Calculated properties

## Cu3PS4 (Pmn21), Se substituting for S (site 1 of 3), 1 in 16
hybrid DFT (HSE06) results
remark: doubtful: it includes the strain energy of another functional's geometry
substitution energy: 0.37 eV

## In₈N₃As₅ (#119), Se(As) (site 1 of 2), on 1 of 10 sublattice sites
optB88-vdW results
density of states within about 0.4 eV of the Fermi level: 0.147 states/eV per atom

## (010) In₂Ga₂BAs₅ surface (#8), slab thickness = 7.9 Å
hybrid DFT (HSE06) results
surface energy: 0.47 J/m²

## V₂Sn₂S₅Se₃ (#6), As(Se) (site 2 of 3), on 1 of 6 sublattice sites
rVV10 results
net spin moment of the cell: 3.715 μB
largest spin moment on one atom: 1.042 μB

## K2SiH6 (P-3m1), neutral H vacancy, 54-atom cell, from the pure elements
DFT (r2SCAN) results
defect formation energy: 1.27 eV

## (010) ordered Hg₀.₅Zn₀.₅S surface (#26), slab thickness = 6.9 Å
DFT (r2SCAN) results
electron affinity: 4.26 eV

## TiRuCoGe (#216)
DFT-PBEsol results
lattice constant a: 5.911 Å
density: 9.021 g/cm³
mean distance to the nearest neighbour: 2.560 Å
shortest distance between two atoms: 2.560 Å

## KNaTaNbO6 (Pmmm)
hybrid DFT (HSE06) results
density: 5.776 g/cm³
mean distance to the nearest neighbour: 2.141 Å
lattice constant a: 3.959 Å
lattice constant b: 5.600 Å
lattice constant c: 5.602 Å
mean distance from Nb to its 6 nearest neighbours: 1.978 Å

## YTaNbGe₂ (#22)
DFT (LDA) results
remark: doubtful: it includes the strain energy of another functional's geometry
energy of mixing from YTa2Ge2 and YNb2Ge2 in the I4/mmm structure: 0.808 meV/atom

## InGa5TeSe5, sheet
DFT (r2SCAN) results
computed widest gap near the Fermi level: 2.093 eV
computed gap between filled and empty levels: 2.093 eV

## MgLa2Pt3Zn4 (C222), Ag substituting for Zn (site 1 of 3), 1 in 12
r2SCAN+SOC results
remark: doubtful: it includes the strain energy of another functional's geometry
substitution energy: 0.63 eV

## PdAg₂GaF₆ (#2)
DFT (r2SCAN) results
volume: 13.2 Å³ per atom

## 1T-VSe₂ (#164), Al(V), on 1 of 9 sublattice sites
DFT (r2SCAN) results
remark: doubtful: it includes the strain energy of another functional's geometry
substitution energy: 0.69 eV

## SnGe3Se8 (C2)
SCAN results
remark: doubtful: it includes the strain energy of another functional's geometry
energy of formation: -0.29 eV per atom

## WSTe, freestanding sheet
HISS results
computed widest gap near the Fermi level: 1.893 eV
computed gap between filled and empty levels: 1.893 eV

## (100) BaCrS₂ surface (#129), slab thickness = 4.5 Å
DFT (r2SCAN) results
computed band gap: 0.00 eV